DFT results

Within r2SCAN+rVV10 and r2SCAN, As$_{3}$Ga$_{2}$In in #9 is found to have a largest longitudinal e of 0.17 C/m², a largest longitudinal d of 1.7 pC/N, a largest shear d of 3.0 pC/N, a size of hydrostatic d of 0.0 pC/N, a largest longitudinal g of 13.4 mV m/N and a largest thickness coupling k2 of 0.2 %.
Within r2SCAN+rVV10 and r2SCAN, Cu$_{2}$Te$_{4}$W in #121 is found to have a largest longitudinal e of 0.05 C/m², a largest longitudinal d of 2.0 pC/N, a largest shear d of 6.0 pC/N, a size of hydrostatic d of 0.0 pC/N, a largest longitudinal g of 20.8 mV m/N and a largest thickness coupling k2 of 0.0 %.
Se$_{2}$Si in #122 was studied in r2SCAN+rVV10 and r2SCAN, where its largest longitudinal e equals 0.04 C/m², its largest longitudinal d equals 1.4 pC/N, its largest shear d equals 8.0 pC/N, its size of hydrostatic d equals 0.0 pC/N, its largest longitudinal g equals 19.8 mV m/N and its largest thickness coupling k2 equals 0.0 %.
Within r2SCAN meta-GGA, hexagonal Ga$_{2}$S$_{3}$ is found to have a largest longitudinal e of 0.07 C/m², a largest longitudinal d of 1.3 pC/N, a largest shear d of 3.4 pC/N, a size of hydrostatic d of 2.6 pC/N, a largest longitudinal g of 13.5 mV m/N and a largest thickness coupling k2 of 0.1 %.
IrP$_{2}$Si$_{3}$ in #1 was studied in r2SCAN meta-GGA, where its largest longitudinal e equals 0.16 C/m², its largest longitudinal d equals 0.6 pC/N, its largest shear d equals 1.0 pC/N, its size of hydrostatic d equals 0.7 pC/N, its largest longitudinal g equals 3.6 mV m/N and its largest thickness coupling k2 equals 0.1 %.
Ga$_{2}$S$_{2}$Se in #109 was studied in r2SCAN+rVV10 and r2SCAN, where its largest longitudinal e equals 0.10 C/m², its largest longitudinal d equals 2.0 pC/N, its largest shear d equals 3.5 pC/N, its size of hydrostatic d equals 1.3 pC/N, its largest longitudinal g equals 33.9 mV m/N and its largest thickness coupling k2 equals 0.2 %.
B$_{2}$NbO$_{6}$Rb in #31 was studied in r2SCAN meta-GGA, where its largest longitudinal e equals 0.29 C/m², its largest longitudinal d equals 2.0 pC/N, its largest shear d equals 5.0 pC/N, its size of hydrostatic d equals 3.2 pC/N, its largest longitudinal g equals 20.3 mV m/N and its largest thickness coupling k2 equals 0.7 %.
Within r2SCAN meta-GGA, ordered Cd$_{0.5}$Zn$_{0.5}$O in #31 is found to have a largest longitudinal e of 1.14 C/m², a largest longitudinal d of 14.6 pC/N, a largest shear d of 24.9 pC/N, a size of hydrostatic d of 2.3 pC/N, a largest longitudinal g of 116 mV m/N and a largest thickness coupling k2 of 6.8 %.